crystal; case; functional; surface energy σ [J m-2]
(001) ε-FeSi-type nickel monosilicide surface; 6.7 Å thin film; PW91; 1.0